First-principles data

Compound & Space group & System & experimental value & Functional & Remark & Result \\
\hline
ordered BaZr$_{0.5}$Ti$_{0.5}$O$_{3}$ & P4/mmm & [001] axis strained uniaxially by +3% & - & PBEsol0 & - & calculated smallest direct gap 4.119 eV \\
ZrMo3Si4 & Pmm2 & - & - & PET-OMat-S (machine-learned potential) & doubtful: it relaxed to a cell whose proportions differ from the given one's by over 8%; without LO-TO splitting & top optical phonon 422 cm⁻¹ \\
W$_{5}$MoN$_{6}$ & Imm2 & - & - & r2SCAN meta-GGA & - & volume 10.4 Å³ per atom \\
Ni$_{3}$Ag$_{3}$Sn$_{2}$ & Pmm2 & [001] axis strained uniaxially by -1.6% & - & DFT (PBE) & - & density of states within about 0.2 eV of the Fermi level 0.622 states/eV per atom; energy relative to the unstrained cell 0.647 meV/atom; uniaxial stress, positive in tension -0.560 GPa \\
rhombohedral diindium trioxide & - & - & band gap 3.0 eV (corundum type, approximate) & HSE06@PBE & - & calculated band gap 2.46 eV \\
TiMo$_{3}$CN$_{3}$ & P3m1 & - & - & DFT (PBE) & - & density of states within about 0.2 eV of the Fermi level 0.585 states/eV per atom \\
CuSnO$_{2}$ & Imma & - & - & DFT-LDA & not the ground state & net moment 0.00 μB per atom \\
As$_{2}$S$_{3}$ (arsenious sulfide) & - & isolated sheet & - & HSE06@PBE & - & calculated band gap 2.84 eV \\
WMn & Cmmm & strained +3.38% in shear between [100] and [001] & - & MACE-MPA-0 (machine-learned potential) & - & energy relative to the unstrained cell 5.818 meV/atom; shear stress 3.961 GPa \\
Al$_{7}$P$_{3}$As$_{4}$ & C2 & -1% equibiaxial strain in (001) & - & DFT (PBE) & - & volume 22.1 Å³ per atom \\
post-perovskite calcium ruthenium trioxide & - & - & - & r2SCAN meta-GGA & - & density of states within about 0.2 eV of the Fermi level 0.618 states/eV per atom \\
LiAsF$_{6}$ (lithium hexafluoroarsenate(V)) & R$\bar{3}$ & same cell size and shape as LiPF$_{6}$ & - & HSE06@PBE & - & calculated band gap 7.95 eV \\